Relaxed structures from a DFT study of C on Ge's site in Ge4SeS3 (P-1)

They can include metastable forms and reference structures, such as a clean host or a free molecule. Learned potentials proposed many of the starting structures, and made any amorphous part.

A periodic cell (CGe71S54Se18, charge -2), relaxed in r2SCAN+rVV10:
144
Lattice="6.8548 8.5378 -10.6638 6.9353 8.5062 10.6651 10.3842 -8.4173 -10.6642" pbc="T T T"
Ge 15.522 1.45 -17.209
Ge 13.13 4.73 -14.66
Ge 18.832 4.796 -14.653
Ge 14.23 -0.889 -14.639
Ge 16.472 1.877 -14.534
Se 14.368 -3.424 -14.369
Se 13.274 2.206 -14.407
Se 18.99 2.253 -14.42
S 16.609 -0.528 -14.307
S 15.494 5.076 -14.324
S 21.207 5.152 -14.341
S 13.745 -0.582 -12.253
S 10.324 2.241 -12.291
S 12.598 5.063 -12.293
S 18.366 5.093 -12.26
S 11.434 -3.414 -12.205
S 16.07 2.281 -12.164
Ge 10.211 4.653 -11.987
Ge 15.976 4.718 -11.951
Ge 11.356 -0.989 -11.935
Ge 13.681 1.835 -11.9
Ge 12.54 7.484 -11.931
Ge 18.325 7.505 -11.873
Ge 10.382 -7.321 -9.659
Ge 15.036 -1.668 -9.388
Ge 11.64 1.168 -9.372
Ge 17.403 1.182 -9.363
Ge 8.171 3.915 -9.436
Ge 13.905 4.024 -9.435
Ge 19.687 4.073 -9.4
Ge 10.495 6.792 -9.391
Ge 16.235 6.835 -9.368
Ge 22.04 6.823 -9.398
Ge 9.334 -1.69 -9.327
Ge 12.582 -4.506 -9.178
S 9.262 0.769 -9.116
S 15.018 0.762 -9.055
S 11.531 3.598 -9.109
S 17.311 3.61 -9.068
S 8.111 6.334 -9.134
S 13.84 6.433 -9.094
S 19.632 6.479 -9.062
S 10.391 9.227 -9.1
S 16.116 9.246 -9.105
S 21.953 9.157 -9.094
S 12.663 -2.086 -9.015
S 10.07 -5.072 -8.711
C 9.109 -5.375 -7.294
Se 7.567 9.082 -7.153
S 7.551 -4.589 -7.128
S 6.438 0.693 -7.016
S 12.147 0.81 -7.01
Se 8.637 3.565 -6.961
S 5.267 6.288 -7.024
S 10.978 6.394 -7.027
S 16.733 6.429 -7.015
Se 9.732 -2.02 -6.891
Se 14.399 3.631 -6.95
Se 13.252 9.261 -6.935
Se 19.021 9.372 -6.905
Ge 6.613 -1.749 -6.783
Ge 7.641 6.583 -6.766
Ge 12.143 -1.612 -6.66
Ge 8.829 0.972 -6.735
Ge 14.512 1.107 -6.697
Ge 5.391 3.903 -6.744
Ge 11.115 3.986 -6.736
Ge 16.904 4.044 -6.711
Ge 13.352 6.747 -6.721
Ge 19.119 6.911 -6.696
Ge 10.032 9.617 -6.73
Ge 15.829 9.616 -6.735
Ge 8.495 -1.066 -4.007
Ge 14.214 -0.979 -3.951
Ge 5.041 1.872 -3.972
Ge 10.824 1.899 -3.976
Ge 7.251 4.632 -3.952
Ge 13.037 4.646 -3.986
Ge 9.622 7.555 -3.974
Ge 15.42 7.574 -3.991
Ge 11.881 10.313 -3.97
Ge 17.701 10.313 -4.006
Ge 14.244 13.218 -3.976
Ge 16.578 1.934 -3.931
Ge 18.797 4.701 -3.917
Se 14.391 10.693 -3.753
Se 5.19 -0.655 -3.744
Se 10.983 -0.628 -3.715
Se 16.729 -0.587 -3.719
S 7.412 2.234 -3.678
S 18.941 2.294 -3.652
Se 9.758 5.028 -3.741
Se 15.543 5.042 -3.749
S 11.996 7.911 -3.682
S 17.795 7.916 -3.653
S 16.613 13.588 -3.674
S 13.187 2.261 -3.648
S 2.276 -0.645 -1.587
S 8.049 -0.612 -1.623
S 13.838 -0.6 -1.575
S 4.568 2.173 -1.602
S 10.322 2.218 -1.613
S 6.84 5.043 -1.582
S 12.618 5.075 -1.621
S 9.138 7.868 -1.604
S 14.926 7.887 -1.631
S 11.466 10.715 -1.611
S 13.754 13.521 -1.616
S 16.074 2.275 -1.548
Ge 2.165 1.783 -1.282
Ge 7.939 1.807 -1.323
Ge 10.251 4.63 -1.253
Ge 6.748 7.466 -1.296
Ge 12.536 7.494 -1.313
Ge 9.091 10.287 -1.271
Ge 14.883 10.302 -1.265
Ge 11.361 13.141 -1.315
Ge 13.693 1.83 -1.239
Ge 4.462 4.581 -1.219
Ge 15.969 4.704 -1.236
Ge 13.696 15.942 -1.232
Ge 5.913 1.115 1.258
Ge 11.683 1.15 1.343
Ge 8.213 3.921 1.317
Ge 13.886 4.047 1.26
Ge 10.493 6.793 1.277
Ge 12.849 9.596 1.316
S 13.829 6.498 1.483
S 5.82 3.532 1.604
S 11.509 3.601 1.552
S 8.1 6.346 1.585
S 10.442 9.213 1.589
S 12.719 12.016 1.557
S 2.959 3.484 3.723
S 8.753 3.495 3.669
Se 5.184 6.383 3.747
Se 10.979 6.413 3.735
S 7.564 9.174 3.653
Se 9.801 12.066 3.734
Ge 11.125 3.871 3.918
Ge 7.702 6.77 3.942
Ge 9.94 9.538 3.947
Ge 5.343 3.858 3.969
Ge 9.619 7.456 6.712

A periodic cell (CGe71S54Se18, charge -1, atomic moments summing to 0.5 μB), relaxed in r2SCAN+rVV10:
144
Lattice="6.8548 8.5378 -10.6638 6.9353 8.5062 10.6651 10.3842 -8.4173 -10.6642" pbc="T T T"
Ge 15.439 1.271 -17.304
Ge 14.235 -0.894 -14.631
Ge 16.499 1.853 -14.579
Ge 13.115 4.732 -14.641
Ge 18.833 4.789 -14.634
Se 14.374 -3.428 -14.367
Se 13.258 2.203 -14.416
S 16.619 -0.541 -14.309
S 15.484 5.084 -14.329
S 21.207 5.147 -14.337
S 13.747 -0.589 -12.252
S 10.33 2.234 -12.285
S 12.599 5.057 -12.278
S 18.367 5.098 -12.252
S 11.443 -3.421 -12.215
S 16.079 2.275 -12.241
Ge 10.211 4.645 -11.98
Ge 15.975 4.71 -11.968
Ge 11.358 -0.994 -11.943
Ge 13.689 1.83 -11.923
Ge 12.546 7.477 -11.929
Ge 18.318 7.512 -11.875
Ge 10.471 -7.396 -9.57
Ge 15.058 -1.661 -9.393
Ge 11.645 1.166 -9.376
Ge 17.416 1.173 -9.356
Ge 8.177 3.905 -9.427
Ge 13.908 4.022 -9.434
Ge 19.686 4.058 -9.396
Ge 10.5 6.78 -9.382
Ge 16.242 6.833 -9.367
Ge 9.336 -1.684 -9.334
Ge 22.052 6.754 -9.347
Ge 12.655 -4.5 -9.18
S 9.265 0.762 -9.112
S 15.026 0.763 -9.065
S 11.532 3.592 -9.105
S 17.311 3.599 -9.074
S 8.114 6.326 -9.12
S 13.845 6.434 -9.091
S 10.397 9.22 -9.096
S 16.129 9.248 -9.104
S 12.675 -2.107 -9.014
S 19.645 6.465 -9.048
S 21.998 9.115 -9.045
S 10.053 -5.112 -8.774
C 9.025 -5.485 -7.413
S 7.543 -4.654 -7.146
Se 7.584 9.065 -7.066
S 6.439 0.689 -7.006
S 12.147 0.792 -7.015
S 5.283 6.257 -6.992
S 10.984 6.39 -7.021
S 16.739 6.427 -7.016
Se 9.731 -2.049 -6.904
Se 8.64 3.548 -6.95
Se 14.398 3.622 -6.948
Se 13.258 9.262 -6.929
Se 19.036 9.365 -6.907
Ge 6.564 -1.713 -6.788
Ge 8.839 0.962 -6.731
Ge 14.513 1.097 -6.703
Ge 5.39 3.869 -6.728
Ge 11.122 3.979 -6.731
Ge 16.903 4.037 -6.717
Ge 7.668 6.55 -6.747
Ge 13.361 6.743 -6.718
Ge 19.119 6.9 -6.684
Ge 10.081 9.606 -6.729
Ge 15.832 9.62 -6.735
Ge 12.142 -1.625 -6.649
Ge 8.493 -1.061 -4.005
Ge 5.056 1.857 -3.979
Ge 10.824 1.893 -3.971
Ge 7.261 4.616 -3.951
Ge 13.047 4.644 -3.975
Ge 9.63 7.548 -3.959
Ge 15.423 7.574 -3.99
Ge 11.889 10.305 -3.962
Ge 17.69 10.312 -4.003
Ge 14.248 13.213 -3.974
Ge 14.216 -0.985 -3.945
Ge 16.582 1.925 -3.94
Ge 18.805 4.695 -3.931
Se 15.553 5.041 -3.758
Se 5.199 -0.669 -3.746
Se 10.985 -0.634 -3.72
Se 16.735 -0.602 -3.727
S 7.424 2.22 -3.669
S 13.194 2.252 -3.651
S 18.953 2.285 -3.674
Se 9.765 5.02 -3.732
S 12.005 7.903 -3.674
S 17.797 7.913 -3.655
Se 8.613 10.663 -3.733
Se 14.393 10.691 -3.739
S 16.616 13.583 -3.67
S 2.28 -0.648 -1.595
S 8.058 -0.623 -1.622
S 13.833 -0.588 -1.57
S 4.569 2.166 -1.608
S 10.336 2.208 -1.606
S 16.097 2.256 -1.56
S 6.836 5.032 -1.581
S 12.624 5.071 -1.607
S 9.142 7.859 -1.592
S 14.933 7.877 -1.627
S 11.475 10.717 -1.603
S 13.75 13.528 -1.612
Ge 2.169 1.777 -1.322
Ge 7.951 1.794 -1.314
Ge 13.708 1.834 -1.272
Ge 15.991 4.689 -1.255
Ge 6.751 7.458 -1.292
Ge 12.543 7.494 -1.309
Ge 14.892 10.29 -1.255
Ge 11.356 13.141 -1.315
Ge 13.702 15.938 -1.251
Ge 4.467 4.57 -1.229
Ge 10.253 4.62 -1.246
Ge 9.104 10.279 -1.248
Ge 13.866 4.12 1.209
Ge 5.919 1.113 1.26
Ge 11.692 1.155 1.34
Ge 8.21 3.928 1.314
Ge 10.479 6.802 1.265
Ge 12.839 9.597 1.307
S 13.815 6.531 1.484
S 5.815 3.53 1.602
S 11.515 3.614 1.565
S 8.093 6.349 1.581
S 10.438 9.219 1.587
S 12.724 12.009 1.569
S 2.972 3.475 3.726
S 8.749 3.499 3.67
Se 5.182 6.383 3.745
Se 10.95 6.424 3.733
S 7.562 9.169 3.657
Se 9.798 12.058 3.741
Ge 11.11 3.887 3.935
Ge 7.7 6.766 3.944
Ge 5.361 3.864 3.972
Ge 9.937 9.533 3.952
Ge 9.627 7.448 6.704

A periodic cell (CGe71S54Se18, charge +1, atomic moments summing to 0.6 μB), relaxed in r2SCAN+rVV10:
144
Lattice="6.8548 8.5378 -10.6638 6.9353 8.5062 10.6651 10.3842 -8.4173 -10.6642" pbc="T T T"
Se 17.836 0.847 -17.579
Ge 14.731 1.146 -17.429
Ge 14.266 -0.901 -14.621
Ge 16.494 1.876 -14.592
Ge 13.096 4.751 -14.592
Ge 18.846 4.763 -14.599
Se 14.397 -3.429 -14.385
Se 13.24 2.226 -14.406
S 16.634 -0.534 -14.315
S 15.457 5.1 -14.292
S 21.222 5.127 -14.312
S 13.759 -0.596 -12.26
S 11.469 -3.42 -12.249
S 10.32 2.226 -12.247
S 16.078 2.255 -12.227
S 12.588 5.055 -12.234
S 18.364 5.093 -12.235
Ge 11.371 -0.993 -11.986
Ge 10.202 4.648 -11.959
Ge 13.7 1.825 -11.913
Ge 15.974 4.68 -11.94
Ge 12.525 7.473 -11.893
Ge 18.293 7.508 -11.923
Ge 9.248 -1.652 -9.518
Ge 10.493 -7.375 -9.378
Ge 15.136 -1.652 -9.429
Ge 17.405 1.174 -9.352
Ge 8.123 3.97 -9.403
Ge 13.911 3.982 -9.408
Ge 19.669 4.036 -9.412
Ge 16.257 6.809 -9.351
Ge 22.026 6.786 -9.361
Ge 12.845 -4.522 -9.297
Ge 11.647 1.094 -9.338
Ge 10.479 6.773 -9.339
S 12.749 -2.128 -9.102
S 15.014 0.753 -9.065
S 11.534 3.513 -9.053
S 17.297 3.595 -9.067
S 13.863 6.407 -9.059
S 19.634 6.461 -9.066
S 10.371 9.197 -9.056
S 16.16 9.239 -9.059
S 21.939 9.222 -9.111
S 10.328 -4.868 -9.025
S 9.244 0.702 -9.044
S 8.082 6.394 -9.04
C 9.503 -4.298 -7.596
S 7.913 -4.885 -7.195
Se 9.795 -2.474 -7.031
S 12.138 0.592 -6.992
S 6.35 0.709 -6.998
S 10.996 6.342 -6.987
S 5.205 6.354 -6.987
S 16.776 6.414 -6.993
Se 15.542 -2.044 -6.921
Se 8.616 3.554 -6.909
Se 14.383 3.58 -6.926
Se 20.151 3.649 -6.921
Se 13.245 9.244 -6.917
Se 19.104 9.349 -6.939
Ge 12.379 -1.834 -6.744
Ge 6.484 -1.687 -6.698
Ge 8.716 1.036 -6.686
Ge 14.518 1.041 -6.692
Ge 5.341 3.941 -6.692
Ge 11.132 3.936 -6.692
Ge 16.899 3.999 -6.7
Ge 7.577 6.722 -6.676
Ge 13.373 6.71 -6.697
Ge 19.157 6.789 -6.696
Ge 9.971 9.609 -6.697
Ge 15.754 9.645 -6.699
Ge 5.054 1.856 -3.952
Ge 10.814 1.872 -3.964
Ge 16.595 1.917 -3.964
Ge 13.046 4.646 -3.953
Ge 18.826 4.68 -3.953
Ge 15.419 7.581 -3.967
Ge 17.664 10.338 -3.951
Ge 8.44 -1.046 -3.915
Ge 14.223 -1.011 -3.942
Ge 7.28 4.617 -3.94
Ge 9.649 7.532 -3.947
Ge 11.887 10.299 -3.932
Ge 14.245 13.225 -3.946
Se 10.951 -0.661 -3.756
Se 15.555 5.046 -3.762
Se 5.192 -0.672 -3.723
Se 16.729 -0.609 -3.715
S 7.427 2.213 -3.651
S 13.188 2.244 -3.67
S 18.969 2.275 -3.673
Se 9.79 5.003 -3.721
S 17.794 7.931 -3.672
Se 8.626 10.652 -3.704
Se 14.395 10.702 -3.715
S 16.619 13.575 -3.653
S 12.022 7.892 -3.65
S 2.282 -0.654 -1.58
S 8.047 -0.63 -1.559
S 13.818 -0.592 -1.586
S 4.556 2.167 -1.588
S 10.333 2.191 -1.594
S 16.094 2.242 -1.596
S 6.861 5.024 -1.571
S 12.638 5.057 -1.568
S 9.157 7.848 -1.579
S 14.929 7.882 -1.586
S 11.478 10.706 -1.567
S 13.753 13.54 -1.574
Ge 2.162 1.772 -1.317
Ge 7.944 1.794 -1.293
Ge 13.706 1.828 -1.322
Ge 16.026 4.661 -1.295
Ge 6.767 7.454 -1.299
Ge 12.532 7.495 -1.294
Ge 11.361 13.129 -1.294
Ge 4.493 4.579 -1.245
Ge 10.253 4.606 -1.238
Ge 9.101 10.267 -1.22
Ge 14.882 10.304 -1.237
Ge 13.704 15.951 -1.24
Ge 13.867 4.057 1.088
Ge 10.449 6.817 1.244
Ge 5.888 1.105 1.268
Ge 11.671 1.15 1.255
Ge 8.196 3.942 1.314
Ge 12.773 9.635 1.3
S 5.803 3.524 1.619
S 11.572 3.581 1.595
S 8.079 6.363 1.599
S 13.829 6.437 1.559
S 10.391 9.23 1.602
S 12.683 12.057 1.6
S 2.938 3.483 3.697
S 8.731 3.516 3.679
Se 10.919 6.428 3.74
S 7.536 9.175 3.676
Ge 5.322 3.847 3.989
Ge 11.086 3.91 3.977
Ge 7.678 6.776 3.969
Ge 9.907 9.54 3.98
Ge 9.619 7.441 6.722

A periodic cell (CGe31S24Se8, charge +2), relaxed in HSE06 with forces of up to 0.11 eV/Å left:
64
Lattice="2.3529 -11.3034 -0.0003 -11.5463 -0.0593 -0.0006 -3.515 2.8268 -10.6645" pbc="T T T"
Ge -4.856 -4.359 -9.903
Ge -2.461 -1.593 -9.704
Ge -1.076 -7.508 -9.352
Ge -6.844 -7.411 -9.392
Ge -7.985 -1.741 -9.412
Ge -11.464 0.979 -9.313
Ge -5.708 0.97 -9.34
Ge -10.152 -4.629 -9.243
S -3.406 -7.903 -9.094
S -7.071 -4.976 -9.096
S -10.341 -2.252 -9.085
S -4.754 -2.067 -9.111
S -8.098 0.661 -9.054
S -9.187 -7.91 -9.015
S -13.895 0.674 -9.03
S -12.717 -5.02 -8.867
C -2.114 -4.269 -7.624
S -3.557 -4.926 -7.043
Se -1.781 -2.501 -7.033
S -10.939 0.516 -6.988
S -5.214 0.681 -6.964
Se -0.561 -7.776 -6.862
Se -6.243 -7.726 -6.922
S -9.735 -5.047 -6.919
Se -7.591 -2.103 -6.905
Ge -3.673 -7.475 -6.776
Ge -9.562 -7.479 -6.67
Ge -7.382 -4.626 -6.675
Ge -10.7 -1.904 -6.746
Ge -8.552 0.995 -6.683
Ge -2.835 1.002 -6.653
Ge -5.083 -1.712 -6.64
Ge -9.882 -9.579 -3.952
Ge -4.128 -9.514 -3.957
Ge -7.664 -6.796 -3.939
Ge -1.882 -6.791 -3.897
Ge -11.061 -3.895 -3.884
Ge -5.29 -3.849 -3.874
Ge -8.854 -1.146 -3.939
Ge -3.083 -1.141 -3.878
S -7.517 -9.197 -3.669
Se -10.93 -6.441 -3.73
Se -5.156 -6.374 -3.703
Se -12.118 -0.812 -3.703
Se -6.346 -0.737 -3.728
S -1.74 -9.17 -3.648
S -8.696 -3.553 -3.62
S -2.92 -3.527 -3.551
S -4.616 -9.18 -1.602
S 1.183 -9.164 -1.576
S -8.066 -6.383 -1.564
S -9.228 -0.706 -1.587
S -2.337 -6.317 -1.466
S -5.803 -3.519 -1.538
S -0.006 -3.482 -1.48
S -3.485 -0.666 -1.538
Ge -7.003 -9.587 -1.323
Ge -1.209 -9.568 -1.327
Ge -10.42 -6.822 -1.308
Ge -8.179 -3.952 -1.289
Ge -4.754 -6.791 -1.228
Ge -2.434 -3.836 -1.21
Ge -11.581 -1.098 -1.231
Ge -5.871 -1.091 -1.224

A periodic cell (CGe31S24Se8, charge +1, net moment 1 μB), relaxed in HSE06 with forces of up to 0.12 eV/Å left:
64
Lattice="2.3529 -11.3034 -0.0003 -11.5463 -0.0593 -0.0006 -3.515 2.8268 -10.6645" pbc="T T T"
Ge -4.666 -4.495 -9.576
Ge -2.353 -1.685 -9.509
Ge -6.817 -7.43 -9.383
Ge -1.064 -7.445 -9.353
Ge -8.008 -1.76 -9.42
Ge -10.269 -4.648 -9.263
Ge -11.455 0.972 -9.302
Ge -5.706 0.986 -9.349
S -3.398 -7.889 -9.079
S -10.374 -2.255 -9.071
S -4.698 -2.122 -9.073
S -8.101 0.652 -9.051
S -9.167 -7.912 -9.018
S -12.773 -4.991 -8.991
S -6.966 -4.992 -9.047
S -13.874 0.619 -9.013
C -2.079 -4.32 -7.606
S -3.655 -4.923 -7.197
Se -1.783 -2.501 -7.035
S -10.937 0.517 -6.977
S -5.197 0.682 -6.978
Se -0.566 -7.767 -6.873
Se -6.252 -7.747 -6.907
S -9.748 -5.052 -6.949
Se -7.582 -2.121 -6.915
Ge -9.577 -7.469 -6.676
Ge -3.678 -7.423 -6.746
Ge -7.394 -4.639 -6.666
Ge -10.722 -1.917 -6.719
Ge -5.068 -1.717 -6.667
Ge -8.547 0.983 -6.676
Ge -2.825 1.011 -6.657
Ge -9.897 -9.555 -3.95
Ge -4.128 -9.507 -3.946
Ge -7.677 -6.785 -3.937
Ge -1.908 -6.744 -3.908
Ge -11.085 -3.889 -3.918
Ge -5.302 -3.848 -3.902
Ge -8.857 -1.14 -3.935
Ge -3.094 -1.116 -3.898
S -7.529 -9.186 -3.662
Se -10.94 -6.424 -3.724
Se -5.171 -6.372 -3.721
Se -12.126 -0.785 -3.727
Se -6.351 -0.73 -3.723
S -1.756 -9.141 -3.645
S -8.713 -3.538 -3.633
S -2.939 -3.502 -3.594
S -4.616 -9.17 -1.595
S 1.167 -9.154 -1.584
S -8.07 -6.355 -1.576
S -5.804 -3.513 -1.557
S -9.246 -0.698 -1.588
S -3.489 -0.661 -1.556
S -2.325 -6.313 -1.531
S -0.017 -3.486 -1.547
Ge -7.007 -9.575 -1.315
Ge -1.221 -9.548 -1.312
Ge -10.436 -6.798 -1.272
Ge -8.19 -3.931 -1.295
Ge -2.419 -3.878 -1.263
Ge -11.606 -1.126 -1.251
Ge -4.701 -6.763 -1.239
Ge -5.864 -1.093 -1.228

A periodic cell (CGe31S24Se8), relaxed in HSE06 with forces of up to 0.24 eV/Å left:
64
Lattice="2.3529 -11.3034 -0.0003 -11.5463 -0.0593 -0.0006 -3.515 2.8268 -10.6645" pbc="T T T"
Ge -6.822 -7.419 -9.382
Ge -4.596 -4.53 -9.447
Ge -8.022 -1.765 -9.416
Ge -2.337 -1.723 -9.417
Ge -12.56 -7.466 -9.339
Ge -10.305 -4.694 -9.282
Ge -11.467 0.97 -9.302
Ge -5.695 1.006 -9.345
S -3.371 -7.88 -9.08
S -12.799 -4.973 -9.094
S -6.966 -4.987 -9.067
S -10.377 -2.28 -9.071
S -8.104 0.66 -9.053
S -9.17 -7.916 -9.02
S -4.69 -2.14 -9.02
S -13.884 0.632 -9.034
C -2.072 -4.325 -7.681
S -3.634 -4.937 -7.233
Se -1.768 -2.533 -7.056
S -9.752 -5.064 -6.962
S -10.95 0.508 -6.981
S -5.193 0.693 -6.978
Se -0.545 -7.761 -6.868
Se -6.246 -7.739 -6.914
Se -7.588 -2.126 -6.917
Ge -9.565 -7.464 -6.668
Ge -3.655 -7.401 -6.739
Ge -7.39 -4.651 -6.705
Ge -10.739 -1.946 -6.717
Ge -5.069 -1.712 -6.662
Ge -8.561 0.988 -6.688
Ge -2.816 1.007 -6.687
Ge -9.921 -9.548 -3.959
Ge -7.688 -6.768 -3.951
Ge -4.134 -9.491 -3.949
Ge -1.891 -6.735 -3.924
Ge -11.099 -3.921 -3.93
Ge -5.324 -3.84 -3.916
Ge -8.877 -1.137 -3.937
Ge -3.112 -1.103 -3.909
S -7.547 -9.174 -3.673
Se -10.932 -6.437 -3.652
Se -5.177 -6.363 -3.732
Se -12.138 -0.777 -3.748
Se -6.365 -0.717 -3.718
S -1.764 -9.135 -3.637
S -8.73 -3.53 -3.634
S -2.964 -3.487 -3.618
S -4.633 -9.164 -1.601
S 1.176 -9.193 -1.589
S -8.037 -6.341 -1.589
S -2.339 -6.294 -1.571
S -5.809 -3.505 -1.563
S -0.033 -3.483 -1.576
S -9.27 -0.686 -1.592
S -3.498 -0.663 -1.56
Ge -7.026 -9.562 -1.325
Ge -1.214 -9.541 -1.294
Ge -8.196 -3.931 -1.293
Ge -2.425 -3.879 -1.29
Ge -11.637 -1.13 -1.262
Ge -4.699 -6.747 -1.246
Ge -5.866 -1.091 -1.23
Ge -10.389 -6.84 -1.146

A periodic cell (CGe31S24Se8, charge -1, net moment 1 μB), relaxed in HSE06 with forces of up to 0.25 eV/Å left:
64
Lattice="2.3529 -11.3034 -0.0003 -11.5463 -0.0593 -0.0006 -3.515 2.8268 -10.6645" pbc="T T T"
Ge -12.598 -7.507 -9.568
Ge -4.631 -4.458 -9.489
Ge -6.775 -7.369 -9.383
Ge -2.216 -1.785 -9.366
Ge -8.056 -1.736 -9.381
Ge -11.422 1.023 -9.42
Ge -5.621 0.967 -9.371
S -9.15 -7.85 -9.154
Ge -10.42 -4.651 -9.153
S -4.677 -2.067 -9.212
S -13.812 0.596 -9.17
S -3.318 -7.993 -9.082
S -6.992 -4.919 -9.115
S -8.053 0.683 -9.084
S -10.433 -2.254 -9.03
S -1.504 -5.158 -8.814
C -2.532 -5.545 -7.472
S -4.009 -4.734 -7.203
Se -0.389 -7.916 -7.125
S -10.959 0.685 -7.075
S -5.054 0.588 -7.037
Se -6.37 -7.702 -6.939
S -9.663 -5.076 -6.938
Se -7.532 -2.083 -6.938
Se -1.812 -2.108 -6.932
Ge -9.285 -7.502 -6.776
Ge -4.96 -1.793 -6.817
Ge -2.645 0.841 -6.793
Ge -2.847 -7.349 -6.698
Ge -7.325 -4.595 -6.741
Ge -10.94 -1.717 -6.685
Ge -8.593 1.117 -6.739
Ge -9.919 -9.524 -3.977
Ge -4.133 -9.488 -4.047
Ge -7.673 -6.767 -3.983
Ge -1.916 -6.734 -3.957
Ge -11.094 -3.872 -4.011
Ge -5.307 -3.841 -3.974
Ge -8.846 -1.113 -3.997
Ge -3.065 -1.109 -4.028
Se -10.963 -6.415 -3.781
Se -12.108 -0.746 -3.754
Se -6.341 -0.712 -3.757
S -7.546 -9.162 -3.699
S -1.76 -9.115 -3.712
Se -5.181 -6.367 -3.736
S -8.724 -3.513 -3.671
S -2.943 -3.488 -3.66
S -4.595 -9.165 -1.671
S -3.473 -0.642 -1.663
S 1.149 -9.118 -1.614
S -8.103 -6.334 -1.623
S -2.359 -6.294 -1.621
S -5.808 -3.503 -1.622
S -0.022 -3.506 -1.649
S -9.245 -0.678 -1.625
Ge -1.248 -9.53 -1.355
Ge -6.984 -9.563 -1.347
Ge -10.482 -6.75 -1.304
Ge -4.718 -6.767 -1.264
Ge -8.194 -3.913 -1.323
Ge -2.415 -3.864 -1.312
Ge -11.602 -1.156 -1.267
Ge -5.829 -1.075 -1.273

A periodic cell (CGe31S24Se8, charge -2), relaxed in HSE06 with forces of up to 0.22 eV/Å left:
64
Lattice="2.3529 -11.3034 -0.0003 -11.5463 -0.0593 -0.0006 -3.515 2.8268 -10.6645" pbc="T T T"
Ge -1.125 -7.395 -9.636
Ge -6.787 -7.387 -9.387
Ge -4.608 -4.526 -9.426
Ge -8.056 -1.765 -9.368
Ge -2.217 -1.808 -9.352
Ge -11.431 1.023 -9.428
Ge -5.621 0.999 -9.406
S -3.353 -7.975 -9.151
S -9.167 -7.852 -9.174
Ge -10.495 -4.667 -9.156
S -4.665 -2.095 -9.215
S -13.814 0.583 -9.184
S -6.998 -4.944 -9.142
S -8.056 0.664 -9.102
S -10.43 -2.242 -9.035
S -1.488 -5.155 -8.743
C -2.469 -5.474 -7.365
Se -0.409 -7.906 -7.197
S -3.98 -4.641 -7.175
S -5.072 0.615 -7.073
S -10.958 0.685 -7.088
S -9.651 -5.097 -6.959
Se -6.374 -7.689 -6.945
Se -7.504 -2.107 -6.936
Se -1.799 -2.101 -6.92
Ge -9.323 -7.511 -6.791
Ge -7.304 -4.633 -6.777
Ge -4.924 -1.788 -6.821
Ge -2.682 0.879 -6.813
Ge -8.598 1.132 -6.77
Ge -2.818 -7.213 -6.658
Ge -10.934 -1.713 -6.697
Ge -4.127 -9.474 -4.056
Ge -9.926 -9.527 -3.966
Ge -7.68 -6.76 -3.976
Ge -11.086 -3.889 -4.017
Ge -5.288 -3.865 -3.988
Ge -8.848 -1.109 -4
Ge -3.055 -1.132 -4.042
Ge -1.915 -6.714 -3.947
Se -10.936 -6.432 -3.794
Se -6.343 -0.707 -3.764
S -7.558 -9.155 -3.68
S -1.763 -9.106 -3.707
Se -5.181 -6.382 -3.703
S -8.719 -3.508 -3.676
S -2.929 -3.507 -3.652
Se -12.102 -0.756 -3.744
S -4.589 -9.175 -1.675
S -0.011 -3.536 -1.652
S -3.474 -0.655 -1.677
S 1.133 -9.112 -1.604
S -8.113 -6.333 -1.617
S -2.351 -6.32 -1.591
S -5.811 -3.503 -1.635
S -9.236 -0.69 -1.621
Ge -6.98 -9.567 -1.319
Ge -1.264 -9.535 -1.335
Ge -10.509 -6.738 -1.301
Ge -8.194 -3.914 -1.327
Ge -2.403 -3.895 -1.289
Ge -5.824 -1.079 -1.286
Ge -4.706 -6.784 -1.203
Ge -11.594 -1.171 -1.247

A periodic cell (CGe31S24Se8, charge +1, net moment 1 μB), relaxed in HSE06:
64
Lattice="2.3529 -11.3034 -0.0003 -11.5463 -0.0593 -0.0006 -3.515 2.8268 -10.6645" pbc="T T T"
Ge -4.635 -4.518 -9.517
Ge -2.347 -1.691 -9.498
Ge -6.824 -7.433 -9.377
Ge -1.079 -7.444 -9.359
Ge -8.016 -1.759 -9.429
Ge -5.71 0.994 -9.357
Ge -10.276 -4.642 -9.276
Ge -11.455 0.974 -9.308
S -3.413 -7.883 -9.085
S -10.381 -2.253 -9.078
S -4.689 -2.137 -9.064
S -8.103 0.653 -9.056
S -9.179 -7.91 -9.02
S -12.782 -4.985 -8.989
S -6.946 -4.997 -9.03
S -13.871 0.617 -9.013
C -2.071 -4.318 -7.593
S -3.646 -4.923 -7.171
S -9.758 -5.049 -6.961
Se -1.781 -2.506 -7.025
S -10.939 0.515 -6.982
S -5.209 0.677 -6.987
Se -6.249 -7.755 -6.909
Se -0.564 -7.762 -6.883
Se -7.58 -2.116 -6.922
Ge -9.577 -7.465 -6.674
Ge -3.677 -7.449 -6.741
Ge -7.404 -4.637 -6.659
Ge -10.712 -1.916 -6.722
Ge -5.069 -1.718 -6.659
Ge -8.551 0.977 -6.68
Ge -2.835 1.011 -6.661
Ge -9.901 -9.554 -3.952
Ge -4.13 -9.503 -3.95
Ge -7.682 -6.778 -3.944
Ge -1.916 -6.741 -3.922
Ge -11.084 -3.886 -3.927
Ge -5.309 -3.84 -3.902
Ge -8.86 -1.134 -3.939
Ge -3.103 -1.11 -3.899
S -7.532 -9.18 -3.667
S -1.757 -9.141 -3.651
Se -10.946 -6.424 -3.737
Se -5.173 -6.366 -3.729
Se -12.133 -0.787 -3.732
Se -6.35 -0.729 -3.729
S -8.711 -3.534 -3.636
S -2.944 -3.495 -3.602
S -4.615 -9.17 -1.601
S 1.166 -9.15 -1.589
S -8.075 -6.36 -1.581
S -2.32 -6.311 -1.553
S -5.807 -3.515 -1.558
S -0.018 -3.488 -1.557
S -9.246 -0.699 -1.591
S -3.487 -0.658 -1.557
Ge -7.007 -9.576 -1.326
Ge -1.227 -9.54 -1.315
Ge -10.446 -6.791 -1.283
Ge -4.692 -6.76 -1.254
Ge -8.193 -3.937 -1.298
Ge -2.421 -3.883 -1.275
Ge -11.609 -1.128 -1.261
Ge -5.863 -1.091 -1.232
